Computed values

SiSbAsO7 (P63) was studied in PBE, where its electron band mass equals 0.50 mₑ.
Within PBEsol, GaScO3 (C2/m, #12) is found to have an electron band mass of 1.16 mₑ.
A 2D slab of germanium(II) selenide (GeSe) (ΔL/L0 = +1.6% along the in-plane direction orthogonal to a shortest lattice vector, other dimensions clamped) was studied in PBEsol (remark: doubtful: the k-points may have missed a band edge, or a crossing of bands), where its electron band mass equals 0.31 mₑ.
Ba3Si6N2O12 (P-3, #147) (+2% uniaxial deformation along [1-100]) was studied in PBEsol, where its electron band mass equals 0.47 mₑ.
Within r2SCAN, LaScO3 (P3m1) (at 8 GPa) is found to have an electron band mass of 1.06 mₑ.
AuLiTe4 (P2/c) was studied in r2SCAN, where its electron band mass equals 0.22 mₑ.
InGaBN3 (P3m1, #156) was studied in r2SCAN, where its electron band mass equals 0.18 mₑ.
Within PBE, Ga3Al3As5P (P3m1) is found to have an electron band mass of 0.09 mₑ.
MgPbSSe (P63mc, #186) was studied in r2SCAN, where its electron band mass equals 0.41 mₑ.
Mo3WS4Se4 (Cm, #8) was studied in GFN1-xTB (tight binding), where its electron band mass equals 0.90 mₑ.
Within PBE, aluminum orthoarsenate (AlAsO4) (I-4, #82) ((001) biaxial strain, ε∥ = +1.6%, ε⊥ = 0) is found to have an electron band mass of 0.65 mₑ.
Within PBEsol, NbTaNa2O6 (R3, #146) (+1% uniaxial deformation along [0001]) is found to have an electron band mass of 0.75 mₑ.